DFT results

According to HSE06 hybrid DFT, the chlorine-gallium pair (Cl_C–Ga_Si) in 4H-SiC (4H polytype, charge +1, spin 1/2, on the hexagonal site of C and the hexagonal site of Si, about Cs symmetry, nucleus: Si with 4 C at 1.88 to 1.90 Å and 1 Si at 2.63 Å, 2.63 Å from the atom with the most spin, mean of 2 alike) (remark: the isotropic part lacks core polarization) has an isotropic HFCC of ²⁹Si of -27.8 MHz and an A_dip(²⁹Si) (A∥ = A_iso + 2A_dip) of -1.07 MHz.

According to LC-ωPBE-D3(BJ)/SMD//B3LYP-D4, the aqueous cleavage of the Si-O bond of SiH2(GeH3)-OH (a cluster model of SiGe) by water (3 further explicit waters, in pure water, associative path) (remark: this method missed its lab check) has a Gibbs free energy of the reactant complex relative to the separated reactants at 25 °C of 14.6 kJ/mol, a free energy of the adduct intermediate relative to the isolated reactants at 25 °C of 100.6 kJ/mol and a product-complex free energy at 25 °C, referenced to the free reactants of 13.5 kJ/mol.

At the PBEsol on HSE06 geometries level, the arsenic-manganese pair (As_N–Mn_Ga) in wurtzite GaN (#186) (charge 0, spin 2, about C3v symmetry, nucleus: As with 3 Ga at 2.30 Å and 1 Mn at 2.31 Å, part of the defect, 2.31 Å from the atom with the most spin) shows an eQV_zz/h at the ⁷⁵As nucleus of 86.5 MHz and a spin-up minus spin-down electron count in the atom's Voronoi cell of -0.092 electrons.

At the rev-vdW-DF2 level, the elementary step SiH₃N(C(CH₃)(NCH(CH₃)₂))(CH(CH₃)₂)(ads) → iPr-amd(ads) + SiH₃(ads) on NiSi(010) with Ni/Si termination, indexed with axes b < a < c (iPr-amd: N,N'-diisopropylacetamidinate) (remark: this method missed its lab check; the surface itself rearranges; the barrier may be too low, as DFT didn't follow the whole path) shows a TS energy vs. gas-phase reactant of -1.35 eV.